Simulation summary

GGA-PBE predicts that GdCoO2 (R-3m) has a cell volume per atom of 16 Å³/atom. r²SCAN gives F4 Rb1 Sc1 (Cmc2₁, no. 36) a magnetic moment per atom of 0.0 μB per atom. r2SCAN+rVV10 gives F1 K1 O5 Os2 (I4₁md, no. 109) a magnetic moment per atom of 0.0 μB per atom. r2SCAN+rVV10 predicts that K1 O3 Te1 (R3, no. 146) has a ΔHf of -1.4 eV/atom.